Q: What does r2SCAN+rVV10 give for a vacuum-separated Hf$_{0.5}$Zr$_{0.5}$O$_2$ (111) slab containing 6 cation layers and constructed from the monoclinic structure (space group P21/c) (alternate hafnium and zirconium planes, bare faces, 2 gadolinium in place of hafnium and 1 oxygen vacancy per 49 Å² cell, dopants in the second cation layer) (remark: not checked against measurements)?
A: The effective coordination number averaged over Gd sites is 6.7, the average Gd–ligand distance in the first coordination shell is 2.326 Å, the average q$_{Bader}$(Gd) is 2.13 e, the Gd–Gd nearest-neighbour separation is 3.57 Å, the min. V_O–Gd spacing is 3.54 Å and the average bond vector change in regions remote from the dopants is 0.05 Å.

Q: What does r2SCAN+rVV10 give for Pca2₁ ZrO$_2$ with 6.25% Mg on cation sites, compensated by vacancies on 3.12% of O sites ((111) film with ε$_{xx}$ = ε$_{yy}$ = 0% in the film plane, one Zr$_{30}$Mg$_2$O$_{62}$ SQS supercell, all polar units switched together via the tetragonal phase) (remark: the tetragonal structure is distorted)?
A: The mean anion–cation relative displacement is 0.481 Å and the effective anion charge averaged over the switching path is -1.98 e.

Task: estimate the r2SCAN meta-GGA result for a Ga atom (bonded to 4 O; 2.52 Å from the defect) at an O vacancy holding one H (charge -1; as H on metal; the missing O was bonded to 3 In and 1 Zn; nearest metals In at 1.8 Å, In at 2.1 Å, Zn at 2.2 Å, In at 2.3 Å and Ga at 3.2 Å) in amorphous In-Ga-Zn oxide (In:Ga:Zn = 2:1:1) (remark: not checked against measurements; a learned potential made the glass; it may ionize in a larger cell; metals trap two of the electrons, and in HSE06 such forms are almost never as stable as charge +1; without the cell's charged background, about 0.2 eV higher per unit of positive charge; with the core hole its sign may differ).
Answer: initial-state contribution to the Ga 1s binding energy shift from the average over Ga atoms in the defect-free film 0.00 eV and Ga 1s binding energy shift in the initial-state approximation, relative to the same atom without the defect 0.01 eV

Q: What does r2SCAN+rVV10 give for the band of the rock of CH3 bonded to N (the 3rd highest in wavenumber of 3 such; 4 modes per cell) at the reacting site after the step O-H* + HfCp(NMe2)3 → O-Hf(C5H5)(NMe2)2* + HNMe2 on alpha-cristobalite SiO$_2$ (101) surface carrying 4.9 × 10¹⁴ single silanols/cm² (cell area 1.6 nm²) (remark: not checked against measurements; the product may have lower forms)?
A: The out-of-plane IR intensity per cell is 22 km/mol.

Q: What does r2SCAN on r2SCAN+rVV10 geometries give for an N atom (in C6H18N3Sn; bonded to 2 C and Sn; one of 3 alike) of reacted Sn(NMe2)4 (split into C6H18FN3Sn (with F from the slab, with no bond to the surface) and C2H6N (on Si)) on F-terminated Si(100)-(2×1) (one F per dimer atom) (at a coverage of 0.85/nm²) (remark: other products may be lower)?
A: The atoms-in-molecules (AIM) charge on N in the ground state is -1.25 e, the Bader charge on core-ionised N, counting the hole's positive charge is -1.17 e, the Bader electron gain ΔN of the adsorbate in response to core ionization (overestimates the transferred charge) is 0.14 and the initial-state N 1s CLS range over like atoms (max − min) is 0.14 eV.

Q: What does rev-vdW-DF2 give for the band of the O-H stretch of OH bonded to Ga and In (one mode per cell) at the reacting site after the step O-H* + O-HfCl3* → (O)2HfCl2* + HCl (earlier: HfCl4 binds at O-H and loses Cl as HCl) on a-InGaZnO$_4$ terminated by OH at an areal density of 6.9 nm⁻² (cell area 1.2 nm²) (remark: such values missed their lab check in r2SCAN+rVV10; one small patch, and a learned potential made the glass; the product may have lower forms)?
A: The band position (harmonic approximation) is 3659 cm-1.

Q: What does HSE06 on r2SCAN+rVV10 geometries give for tin-doped 2H-WS$_2$ (P63/mmc) at a doping level of 7.7×10²⁰ atoms/cm³ (4.17% W-site substitution) (bulk layered material, ordered neutral dopants, lattice constants fixed at pristine r2SCAN+rVV10 values, SOC neglected) (remark: not checked against measurements; its carriers are neither clearly free nor bound)?
A: The ΔE$_C$ on doping (host-core aligned) is 0.031 eV, the CBM spectral weight is 90 % and the Sn character of the CBM is 2.6 %.

Q: What does ωB97X-D3(BJ) give for the vapor-phase ligand metathesis of TiI4 with In(CH3)3 giving Ti(CH3)I3 and In(CH3)2I?
A: The ΔS‡ at 298 K and 1 bar, singlet, vs. separated reactants is -187.6 J/(mol K) and the ZPE contribution to the activation enthalpy ΔH‡ relative to separated reactants, singlet path is 5.0 kJ mol⁻¹.

Q: What does HISS give for an As dangling bond (backed by two Ga and one In) with S in place of the As near the interface of Al2O3 on In0.5Ga0.5As(110) (0.6 Å into the In0.5Ga0.5As from interface 1, the upper (110) face of In0.5Ga0.5As against Al2O3) (remark: one site in one model; one charge is only metastable; the carrier is trapped on other atoms nearby; the same calculation in HSE06 missed its lab check)?
A: The trap energy E$_T$ − E$_V$ for the +1/0 transition, with respect to the In$_{0.5}$Ga$_{0.5}$As valence band is -0.11 eV.

Q: What does r2SCAN+rVV10 give for the etch step (*Ge)(*Si)(*SiH)GeH + HCl(g) → (*Ge)(*Si)GeHCl + *SiH2 (HCl breaking the Ge-Si dimer bond) on H-terminated Si$_{0.5}$Ge$_{0.5}$(100)-(2×1) with one H per dimer atom (reacting Ge (pre-reaction bonds Ge–H 1.54, Ge–Si 2.40/2.46, Ge–Ge 2.44 Å), 2.46 Å bond broken, 1.22 nm² slab cell) (remark: one random arrangement of the alloy)?
A: The product Ge-Cl bond length (new bond) is 2.18 Å and the product Si-H bond length (new bond) is 1.48 Å.

Q: What does ωB97X-D3(BJ) give for the reactant complex of the gas-phase protolysis W((CH3)3CN)2(N(CH3)2)2 + CH3OH → W((CH3)3CN)2(N(CH3)2)(CH3O) + HN(CH3)2 (multiplicity = 1)?
A: The W–N distance (bond broken in the reaction) is 1.98 Å, the W-N MBO (bond broken on reaction) is 0.95, the H–O distance (bond broken in the reaction) is 0.97 Å, the H-O MBO (bond broken on reaction) is 0.92, the d(W–O) for the bond formed by the reaction is 3.81 Å and the Mayer bond order (MBO) of the W–O bond created during the reaction is 0.04.

Task: estimate the LAK on r2SCAN geometries result for anatase TiO$_2$ (I41/amd) with a 1.56% H fraction on the O sublattice (9.1×10²⁰ cm⁻³) (periodic dopants in the neutral charge state, lattice vectors of the r2SCAN-relaxed undoped host, spin-orbit effects omitted) (remark: not checked against measurements).
Answer: v$_{doped}$/v$_{undoped}$ (band velocity at the Fermi surface, supercell folding corrected) 0.93, spectral weight of the unfolded band at the Fermi surface 96 %, site-projected band weight on H (Fermi surface) 0.0 % and projected weight of the undoped band on the atom to be replaced, at the Fermi surface 0.0 %

Q: What does PBEsol molecular dynamics give for one impact of a neutral 25 eV O atom on pristine W(110) (incidence along the surface normal, lateral distance 0.87 Å to an W atom at the top and 0.84 Å to an W atom 2.1 Å below the top, slab temperature 0 K) (remark: not checked against measurements; one trajectory, not a mean)?
A: The number of substrate bonds left broken is 0.00.

Task: estimate the r2SCAN on HSE06 geometries result for the La$_{\mathrm{Al}}$–Cu$_{\mathrm{i}}$ complex in alpha-aluminum(III) oxide in No. 167 (charge 0, spin 1/2, about C1 symmetry, nucleus: O with 3 Al at 1.77 to 1.87 Å and 1 La at 2.18 Å, 2.38 Å from the atom with the most spin) (remark: this charge is never the stable one; in a test radical the isotropic part was over 25% off the all-electron value).
Answer: isotropic ¹⁷O hyperfine constant A$_{iso}$ -93.4 MHz and ¹⁷O anisotropic HFCC A$_{aniso}$ (A∥ = A$_{iso}$ + 2A_aniso) -10.4 MHz

Task: estimate the r2SCAN meta-GGA result for the 14 O atoms (those within 4 Å of the defect) at an O vacancy (charge +2; the missing O was bonded to 3 In; nearest metals In at 2.7 Å, In at 2.7 Å, Ga at 2.8 Å, In at 2.9 Å and In at 3.2 Å) in non-crystalline In-Ga oxide of metal composition In:Ga = 1:1 (remark: not checked against measurements; a learned potential made the glass; without the cell's charged background, about 0.2 eV higher per unit of positive charge).
Answer: initial-state ⟨E$_B$(defect) − E$_B$(no defect)⟩ for the O 1s level of the same atoms 0.18 eV

Task: estimate the rev-vdW-DF2 result for the loss of one F atom from adsorbed Al(CH$_3$)$_2$F to the Pt(111) surface, leaving Al(CH$_3$)$_2$* and F* (remark: this method missed its lab check; the barrier may be far too high, as the path may not begin at the reactant's lowest pose; a reactant or product has no intact minimum).
Answer: transition-state energy relative to the gas-phase reactant -0.71 eV